Computed values

SG4 gives Sc2ZnAl [P4/mmm] (remark: without LO-TO splitting) a highest-frequency Γ mode without LO–TO splitting of 279 cm⁻¹.